Computed values

When MnP-type platinum monosilicide (uniaxially strained by +3% along [001]) is calculated with PET-OMat-S (machine-learned potential), the energy relative to the unstrained cell is 8.018 meV/atom and the uniaxial stress, positive in tension is 5.520 GPa.
We ran PBE on rubidium graphite (No. 191) (biaxially strained by -2% in the (0001) plane) (remark: doubtful) and found that its energy relative to the unstrained cell is 22.60 meV/atom.